According to r²SCAN, Re4MnC3 in P-6m2 has a modulus of elasticity in shear of 236 GPa and a tensile modulus of 563 GPa.
According to r2SCAN+rVV10, ThS in Fm-3m has a modulus of elasticity in shear of 42 GPa and a tensile modulus of 114 GPa.